Computed values

compound & space group & system & functional & DOS within ~0.4 eV of E_F [states/eV per atom] \\
\hline
HfZrN & P-421m & 2 + 2 superlattice & DFT-PBEsol & 0.458 \\